{"compound": "elementary step SiH2OCH(CH2N(CH3)2)(CH3)* → SiH2* + dmap* over Ni(111)", "system": "dmap: 1-dimethylamino-2-propoxide", "method": "harmonic transition-state theory on r2SCAN+rVV10//rev-vdW-DF2", "remark": "the same calculation in rev-vdW-DF2 missed its lab check on barriers", "log10 of the rate constant of the forward reaction in s⁻¹ at 200 °C": 4.6, "log10 of the rate constant of the forward reaction in s⁻¹ at 300 °C": 6.1, "log10 of the rate constant of the forward reaction in s⁻¹ at 400 °C": 7.1, "log10 of the reverse reaction rate per site in s⁻¹ at unit coverages and 300 °C": 5.3}